Calculated properties

Crystal  System  Theory  Remark  Result
intermediate formed when MoI4 undergoes gas-phase ligand exchange with Al(CH3)2Cl to yield MoClI3 and Al(CH3)2I  spin multiplicity 3, containing both old and new bonds  ωB97X-D3(BJ)  -  entropy relative to the separated reactants at 298 K and 1 bar -170.6 J/(mol K); sum of Hirshfeld atomic charges Σq over the fragment from reactant 1 0.09 e; excess of spin-up over spin-down electrons on the first reactant's atoms 1.94
reactant complex of the gas-phase reaction SiCl(CH3)3 + Si(O)(OSiH3)2 → Si(CH3)3(OSiCl(OSiH3)2)  singlet; second reactant: a molecular model of a silanone, which is an Si=O; surface modeled: silica  ωB97X-D3(BJ)  -  entropy relative to the separated reactants at 298 K and 1 bar -170.9 J/(mol K); sum of Hirshfeld atomic charges Σq over the fragment from reactant 1 0.29 e
product complex of the gas-phase protolysis Sc(N(CH3)2)3 + HCl → Sc(N(CH3)2)2Cl + HN(CH3)2  spin singlet  ωB97X-D3(BJ)  -  entropy relative to the separated reactants at 298 K and 1 bar -135.5 J/(mol K); sum of Hirshfeld atomic charges Σq over the fragment from reactant 1 0.19 e
the reactant complex of the gas-phase protolysis TiF4 + HCOOH → Ti(HCOO)F3 + HF  singlet  ωB97X-D3(BJ)  -  entropy relative to the separated reactants at 298 K and 1 bar -150.5 J/(mol K); sum of Hirshfeld atomic charges Σq over the fragment from reactant 1 -0.17 e
intermediate of the gas-phase ligand exchange RuCp2 + AlH3 → RuHCp + AlH2Cp  singlet state, old and new bonds both present  ωB97X-D3(BJ)  -  entropy relative to the separated reactants at 298 K and 1 bar -134.1 J/(mol K); length of the additional Ru-Al bond between the two reactants 2.38 Å; Ru–Al Mayer BO (additional inter-reactant bond) 0.59; length of the additional Ru-H bond between the two reactants 1.69 Å; Ru–H Mayer BO (additional inter-reactant bond) 0.46; sum of Hirshfeld atomic charges Σq over the fragment from reactant 1 0.00 e
the product complex of the gas-phase ligand exchange SiH2I2 + AlH3 → SiH3I + AlH2I  singlet  ωB97X-D3(BJ)  -  entropy relative to the separated reactants at 298 K and 1 bar -128.5 J/(mol K); length of the additional I-Al bond between the two reactants 2.79 Å; I–Al Mayer BO (additional inter-reactant bond) 0.42; sum of Hirshfeld atomic charges Σq over the fragment from reactant 1 0.10 e
reactant complex of the gas-phase ligand exchange Rh(C2H4)2(acac) + AlH3 → RhH(C2H4)2 + AlH2(acac)  singlet; acac: acetylacetonate  ωB97X-D3(BJ)  -  entropy relative to the separated reactants at 298 K and 1 bar -152.5 J/(mol K); length of the additional Rh-Al bond between the two reactants 3.20 Å; Rh–Al Mayer BO (additional inter-reactant bond) 0.18; length of the additional C-Al bond between the two reactants 2.15 Å; C–Al Mayer BO (additional inter-reactant bond) 0.51; sum of Hirshfeld atomic charges Σq over the fragment from reactant 1 0.24 e
reactant complex of the gas-phase abstraction Ru(dmbd)(CO)3 + Cl → Ru(CH3C(CH2)C(CH2)CH2)(CO)3 + HCl  doublet; dmbd: 2,3-dimethylbutadiene  ωB97X-D3(BJ)  -  entropy relative to the separated reactants at 298 K and 1 bar -100.6 J/(mol K); length of the additional Ru-Cl bond between the two reactants 2.40 Å; Ru–Cl Mayer BO (additional inter-reactant bond) 0.81; sum of Hirshfeld atomic charges Σq over the fragment from reactant 1 0.35 e; excess of spin-up over spin-down electrons on the first reactant's atoms 0.96
the reactant complex of the gas-phase reaction Zr(N(CH3)2)4 + cyclo[OSiH2OSiH2] → Zr(OSiH2OSiH2N(CH3)2)(N(CH3)2)3  singlet; second reactant: a molecular model of a siloxane ring of two Si; surface modeled: silica  ωB97X-D3(BJ)  -  entropy relative to the separated reactants at 298 K and 1 bar -197.8 J/(mol K); length of the additional Zr-Si bond between the two reactants 3.01 Å; Zr–Si Mayer BO (additional inter-reactant bond) 0.18; length of the additional Zr-H bond between the two reactants 2.19 Å; Zr–H Mayer BO (additional inter-reactant bond) 0.24; sum of Hirshfeld atomic charges Σq over the fragment from reactant 1 0.25 e
complex of Ga(CH3)2Cl with Al(CH3)Cl2 formed when Ga(CH3)3 and AlCl3 exchange ligands in the gas phase  spin singlet  ωB97X-D3(BJ)  -  entropy relative to the separated reactants at 298 K and 1 bar -161.1 J/(mol K); length of the additional Ga-Cl bond between the two reactants 2.40 Å; Ga–Cl Mayer BO (additional inter-reactant bond) 0.47; sum of Hirshfeld atomic charges Σq over the fragment from reactant 1 0.04 e
reactant complex of the gas-phase abstraction Ni(acac)2 + CH3 → Ni(CH3C(O)CHC(CH2)O)(acac) + CH4  quartet; acac: acetylacetonate  ωB97X-D3(BJ)  a ground state's spin is unsure  entropy relative to the separated reactants at 298 K and 1 bar -111.7 J/(mol K)
complex of TaHF4 with AlH2F formed when TaF5 and AlH3 exchange ligands in the gas phase  spin singlet  ωB97X-D3(BJ)  -  entropy relative to the separated reactants at 298 K and 1 bar -145.0 J/(mol K); length of the additional F-Al bond between the two reactants 1.83 Å; F–Al Mayer BO (additional inter-reactant bond) 0.56; sum of Hirshfeld atomic charges Σq over the fragment from reactant 1 -0.06 e
complex of In(C2H5)Cl2 with Zn(C2H5)Cl formed when InCl3 and Zn(C2H5)2 exchange ligands in the gas phase  spin singlet  ωB97X-D3(BJ)  -  entropy relative to the separated reactants at 298 K and 1 bar -156.6 J/(mol K); length of the additional Cl-Zn bond between the two reactants 2.34 Å; Cl–Zn Mayer BO (additional inter-reactant bond) 0.55; sum of Hirshfeld atomic charges Σq over the fragment from reactant 1 -0.17 e
product complex of the gas-phase ligand exchange MoO2Br2 + Al(N(CH3)2)3 → MoO2(N(CH3)2)Br + Al(N(CH3)2)2Br  spin singlet  ωB97X-D3(BJ)  -  entropy relative to the separated reactants at 298 K and 1 bar -198.9 J/(mol K); length of the additional Mo-N bond between the two reactants 2.21 Å; Mo–N Mayer BO (additional inter-reactant bond) 0.59; length of the additional O-Al bond between the two reactants 1.80 Å; O–Al Mayer BO (additional inter-reactant bond) 0.78; sum of Hirshfeld atomic charges Σq over the fragment from reactant 1 -0.22 e
complex of Ir(C2H5)F5 with Zn(C2H5)F formed when IrF6 and Zn(C2H5)2 exchange ligands in the gas phase  quartet electronic state  ωB97X-D3(BJ)  -  entropy relative to the separated reactants at 298 K and 1 bar -124.2 J/(mol K); F–Zn bond length for the shorter additional bond between the two reactants 1.90 Å; MBO(F–Zn) for the shorter additional inter-reactant bond 0.52; F–Zn bond length for the longer additional bond between the two reactants 2.08 Å; bond order (Mayer) of the longer extra fluorine–zinc bond joining the two reactants 0.28; sum of Hirshfeld atomic charges Σq over the fragment from reactant 1 -0.79 e
intermediate formed when RhCl(PF3)2 undergoes gas-phase ligand exchange with Al(CH3)3 to yield Rh(CH3)(PF3)2 and Al(CH3)2Cl  singlet state, old and new bonds both present  ωB97X-D3(BJ)  -  entropy relative to the separated reactants at 298 K and 1 bar -189.6 J/(mol K); length of the additional Rh-Al bond between the two reactants 2.63 Å; Rh–Al Mayer BO (additional inter-reactant bond) 0.26; sum of Hirshfeld atomic charges Σq over the fragment from reactant 1 0.07 e
intermediate of the gas-phase reaction HN(CH3)2 + Si(OCH3)(OSiH3)3 → CH3OH + Si(OSiH3)3(N(CH3)2)  singlet, whose only reacting bonds are the old H-N and the new Si-N; second reactant: a molecular model of a methoxy group; surface modeled: silica  ωB97X-D3(BJ)  -  entropy relative to the separated reactants at 298 K and 1 bar -227.9 J/(mol K); sum of Hirshfeld atomic charges Σq over the fragment from reactant 1 0.39 e
intermediate formed when ScBr3 undergoes gas-phase ligand exchange with AlH3 to yield ScHBr2 and AlH2Br  singlet state, old and new bonds both present  ωB97X-D3(BJ)  -  entropy relative to the separated reactants at 298 K and 1 bar -137.3 J/(mol K); length of the additional Sc-Al bond between the two reactants 3.05 Å; Sc–Al Mayer BO (additional inter-reactant bond) 0.21; sum of Hirshfeld atomic charges Σq over the fragment from reactant 1 0.05 e
reactant complex of the gas-phase ligand exchange Ni(tmeda)Cl2 + Si2H6 → NiH(tmeda)Cl + SiH3SiH2Cl  triplet; tmeda: tetramethylethylenediamine  ωB97X-D3(BJ) (ωB97X-V for some structures)  -  entropy relative to the separated reactants at 298 K and 1 bar -153.8 J/(mol K)
entrance-channel complex of the gas-phase AlF3 + N2H4 → Al(NH2NH)F2 + HF protolysis  spin singlet  ωB97X-D3(BJ)  -  entropy relative to the separated reactants at 298 K and 1 bar -145.5 J/(mol K); sum of Hirshfeld atomic charges Σq over the fragment from reactant 1 -0.35 e
reactant complex of the gas-phase oxidative addition Rh(EtCp)(CO) + HCl → RhH(EtCp)Cl(CO)  spin singlet  ωB97X-D3(BJ)  -  entropy relative to the separated reactants at 298 K and 1 bar -135.6 J/(mol K); sum of Hirshfeld atomic charges Σq over the fragment from reactant 1 -0.16 e
the product complex of the gas-phase abstraction MoOCl3 + SiH3 → MoOCl2 + SiH3Cl  triplet  ωB97X-D3(BJ)  -  entropy relative to the separated reactants at 298 K and 1 bar -146.2 J/(mol K); sum of Hirshfeld atomic charges Σq over the fragment from reactant 1 -0.20 e; excess of spin-up over spin-down electrons on the first reactant's atoms 1.98
the reactant complex of the gas-phase protolysis NbF5 + CH3CH(CH3)OH → Nb(CH3CH(CH3)O)F4 + HF  singlet  ωB97X-D3(BJ)  -  entropy relative to the separated reactants at 298 K and 1 bar -161.7 J/(mol K); sum of Hirshfeld atomic charges Σq over the fragment from reactant 1 -0.25 e
entrance-channel complex of the gas-phase WO2Cl2 + N2H4 → WO2(NH2NH)Cl + HCl protolysis  spin singlet  ωB97X-D3(BJ)  -  entropy relative to the separated reactants at 298 K and 1 bar -167.9 J/(mol K); sum of Hirshfeld atomic charges Σq over the fragment from reactant 1 -0.32 e
reactant complex of the gas-phase protolysis Rh(C2H4)2(acac) + HCOOH → Rh(C2H4)2(HCOO) + Hacac  singlet; Hacac: acetylacetone (enol), acac: acetylacetonate  ωB97X-D3(BJ)  -  entropy relative to the separated reactants at 298 K and 1 bar -153.1 J/(mol K); sum of Hirshfeld atomic charges Σq over the fragment from reactant 1 0.09 e
reactant complex of the gas-phase abstraction Ni(EtCp)2 + H → Ni(cyclo[C(CHCH3)CHCHCHCH])(EtCp) + H2  multiplicity: doublet  ωB97X-D3(BJ)  -  entropy relative to the separated reactants at 298 K and 1 bar -115.1 J/(mol K); length of the additional Ni-H bond between the two reactants 1.43 Å; Ni–H Mayer BO (additional inter-reactant bond) 0.88; sum of Hirshfeld atomic charges Σq over the fragment from reactant 1 0.03 e; excess of spin-up over spin-down electrons on the first reactant's atoms 1.04
complex of HfClF3 with Al(CH3)2F formed when HfF4 and Al(CH3)2Cl exchange ligands in the gas phase  spin singlet  ωB97X-D3(BJ)  -  entropy relative to the separated reactants at 298 K and 1 bar -162.6 J/(mol K); length of the additional F-Al bond between the two reactants 1.84 Å; F–Al Mayer BO (additional inter-reactant bond) 0.54; sum of Hirshfeld atomic charges Σq over the fragment from reactant 1 -0.02 e
intermediate formed when Al(CH3)3 undergoes gas-phase ligand exchange with AlI3 to yield Al(CH3)2I and Al(CH3)I2  singlet state, old and new bonds both present  ωB97X-D3(BJ)  -  entropy relative to the separated reactants at 298 K and 1 bar -180.7 J/(mol K); Al-Al bond length, additional bond between the reaction partners 2.83 Å; Mayer bond order of the additional Al–Al bond between the two reactants 0.15; sum of Hirshfeld atomic charges Σq over the fragment from reactant 1 0.05 e
the product complex of the gas-phase protolysis Ti(N(CH3)2)4 + HCl → Ti(N(CH3)2)3Cl + HN(CH3)2  singlet  ωB97X-D3(BJ)  -  entropy relative to the separated reactants at 298 K and 1 bar -158.9 J/(mol K); sum of Hirshfeld atomic charges Σq over the fragment from reactant 1 0.16 e
product complex of the gas-phase reaction Si(CH3)3(NHSi(CH3)3) + SiF(OH)(OSiH3)2 → Si(CH3)3(OSiF(OSiH3)2) + Si(CH3)3(NH2)  singlet; second reactant: a molecular model of a silanol beside a fluoride; surface modeled: silica  ωB97X-D3(BJ)  -  entropy relative to the separated reactants at 298 K and 1 bar -209.6 J/(mol K); sum of Hirshfeld atomic charges Σq over the fragment from reactant 1 0.17 e
WCl5·(CH3)3CNH2 adduct preceding gas-phase protolysis to W((CH3)3CNH)Cl4 and HCl  multiplicity: doublet  ωB97X-D3(BJ)  -  entropy relative to the separated reactants at 298 K and 1 bar -186.2 J/(mol K); sum of Hirshfeld atomic charges Σq over the fragment from reactant 1 -0.24 e; excess of spin-up over spin-down electrons on the first reactant's atoms 0.98
pre-reactive complex for the oxidative addition reaction RhCl(PF3)2 + H2O → RhH(OH)Cl(PF3)2 in the gas phase  spin singlet  ωB97X-D3(BJ)  -  entropy relative to the separated reactants at 298 K and 1 bar -140.7 J/(mol K); sum of Hirshfeld atomic charges Σq over the fragment from reactant 1 -0.16 e